Calculated properties

Task: estimate the PBE result for Bi3AlO6 (Imm2).
Answer: me* 0.78 m_0